Calculated properties

revPBE+D3(BJ) gives InAl3N4 [P3m1] a harmonic mean of the directional hole effective masses of 0.726 mₑ.
DFT-PBEsol predicts that MgCdZnO3 [Cm, monoclinic] (remark: doubtful) has a harmonic mean of the directional hole effective masses of 0.593 mₑ.
DFT-PBEsol gives Sc5InN6 [C2/m, monoclinic] a harmonic mean of the directional hole effective masses of 0.390 mₑ.
DFT-r2SCAN predicts that AgBiO2 [P4mm, tetragonal] has a harmonic mean of the directional hole effective masses of 0.613 mₑ.
DFT-PBEsol predicts that Ga3AlN4 [Pm] (at 5 GPa) (remark: doubtful) has a harmonic mean of the directional hole effective masses of 0.594 mₑ.
DFT-r2SCAN gives Sc2TaNbO8 [P2, monoclinic] (remark: doubtful) a harmonic mean of the directional hole effective masses of 2.535 mₑ.
DFT-r2SCAN gives ZrGeSiO6 [P2, monoclinic] (remark: doubtful) a harmonic mean of the directional hole effective masses of 2.632 mₑ.
DFT-r2SCAN gives YAl3O6 [R3] (+1.6% uniaxial strain along [0001]) (remark: doubtful) a harmonic mean of the directional hole effective masses of 2.133 mₑ.